[r2SCAN] O₆RhSr₂Ta (space group I4/m, no. 87): atomic volume = 12.5 Å³ per atom
[PBEsol] C₂Th₃Y (space group R3m, no. 160): atomic volume = 23.1 Å³ per atom
[r2SCAN with independent particles and HSE06's gap, where absorption reaches 1 per μm] AgS₃SrY (space group C2/m, no. 12) (remark: 0.86 eV above the gap): optical absorption edge taken at α = 1 μm⁻¹ = 2.65 eV
[PBEsol] NaPtSr (space group Pnma, no. 62), wavelength: 633, thickness: 10: minimum ħω_p over polarizations = 2.58 eV, ratio of the second-largest to the largest principal plasma energy = 0.95, optical reflectivity at a wavelength of 633 nm = 39 %, LSPR quality factor −ε′/ε″ (λ = 633 nm) = 0.00, lightness L* = 72, a* (CIE 1976 L*a*b*) = -7
[r2SCAN] CuDyOTe (space group P4/nmm, no. 129): formation enthalpy = -2.04 eV atom⁻¹
[PET-MAD, anharmonic (SCPH), on a structure that the potential relaxed and DFT didn't] thorium oxide telluride (space group P4/nmm, no. 129), temperature: 300: MLIP-based SCPH lowest static phonon frequency of the superlattice at 300 K = 21 cm-1, static frequency of the softest cell-doubling mode at 300 K (SCPH, machine-learned potential) = 23 cm-1, anharmonicity measure σ^A at 300 K (SCPH, MLIP) = 0.21, SCPH phonon free energy at 300 K using a machine learning interatomic potential = -22.7 meV atom⁻¹, lowest temperature of dynamical stability from SCPH with an MLIP = 0.0 K
[r2SCAN, of the electrons alone, at long wavelengths] calcium scandium silicate garnet: refraction index = 1.824, birefringence = 0.000
[r2SCAN] H₃Li₃Ni (space group P4/mmm, no. 123) (remark: the magnetic order is undecided): net magnetization = 0.00 μB/atom
[r2SCAN+rVV10] Ga₅W₂ (space group P4/mbm, no. 127): intraband plasma frequency maximised over crystal directions = 3.83 eV, largest minus smallest principal plasma frequency = 0.80 eV
[r2SCAN] AlCaMg (space group Imma, no. 74): solar-weighted absorptance of a planar surface = 30 %, LSPR quality factor −ε′/ε″ (λ = 350 nm) = 0.66, optical reflectivity at a wavelength of 350 nm = 55 %, visible light transmittance of a film 10 nm thick = 33 %, absolute reflectance anisotropy between polarizations at 350 nm = 8 points
[r2SCAN+rVV10] Br₄SeW (space group I4, no. 79): net magnetization = 0.00 μB/atom
[r2SCAN+rVV10] Ge₅PbTe₆ (space group P3m1, no. 156): density = 6.29 g cm⁻³, decomposition energy (negative if stable) = 52 meV atom⁻¹, cohesive energy per atom = 3.29 eV atom⁻¹, density of states at the Fermi level = 0.11 per eV per atom
[r2SCAN] Cr3Si-type PtV₃: net magnetization = 0.00 μB/atom
[r2SCAN] tetragonal scheelite BiVO4 (space group I41/a): frequency of the highest optical mode at q = 0 neglecting LO–TO splitting = 825 cm-1, Raman shift of the strongest line from 700 to 1400 cm⁻¹ = 825 cm-1, Raman scattering efficiency of the strongest peak in the 700–1400 cm⁻¹ range = 2615.8 10⁻⁹ per cm and steradian, total Raman dS/dΩ (non-LO modes, 700–1400 cm⁻¹) = 3038.1 10⁻⁹ per cm and steradian, fraction of the full spectrum's integrated Raman intensity due to the strongest line from 700 to 1400 cm⁻¹ = 43 % [lab value: BiVO4 (C2/c): highest zone-centre phonon 820 cm⁻¹ (powder, symmetric V-O stretching, Raman-active modes only, Raman spectroscopy)]
[PBEsol] 1T-Ta2CS2 (space group P-3m1): logarithmically averaged phonon energy ħω_log = 18.9 meV, intrinsic London penetration depth = 61 nm, clean-limit coherence length = 470 nm, Fermi-surface variation of the superconducting energy gap Δ = 50 %, product λ⟨ω²⟩ of EPC constant and mean square phonon frequency = 506 meV²
[r2SCAN] tau-zirconium bis(monohydrogen orthophosphate): formation enthalpy = -2.44 eV atom⁻¹ [lab value: Zr(HPO4)2 (ζ): formation enthalpy -756.2 kcal/mol (298 K, from sample refluxed in 12 M H3PO4 for 330 h, solution calorimetry)]
[r2SCAN] CoGeTc₆ (space group P6̄m2, no. 187): net magnetization = 0.00 μB/atom
[r2SCAN] K₂O₄ScY (space group P2/m, no. 10): density = 3.86 g cm⁻³, decomposition energy (negative if stable) = 23 meV atom⁻¹, cohesive energy per atom = 5.65 eV atom⁻¹
[HSE06] F₇PSr (space group P1̄, no. 2): theoretical band gap = 9.16 eV
[r2SCAN+rVV10] Rh3Ga2Pb (space group P6/mmm): current spin polarisation (positive for majority spin) = 0.0 %, root mean square Fermi velocity = 6.68 10⁵ m/s, lowest Drude plasma frequency in any crystal direction = 2.53 eV, ρ × λ = 23.7 10⁻¹⁶ Ω m², ρλ figure of merit along the optimum axis = 12.0 10⁻¹⁶ Ω m², worst-axis ρλ product = 46.3 10⁻¹⁶ Ω m²
[r2SCAN+U+V (U and V by linear response)] SmCrSe3 (space group Pnma), element: Cr (remark: 4f moments left out): maximum local magnetic moment (r2SCAN+U+V) = 3.36 Bohr magnetons
[r2SCAN] Mg2SnS4 (space group Cmmm): theoretical EP at the smallest direct gap = 0.00 eV, theoretical energy of the absorption threshold above the fundamental gap = 0.46 eV
[HSE06] Ag₂KS₄Sb (space group I4̄2m, no. 121): theoretical smallest direct gap = 2.27 eV
[r2SCAN+rVV10] BiNb₆S₈ (space group P3̄, no. 147): net magnetization = 0.00 μB/atom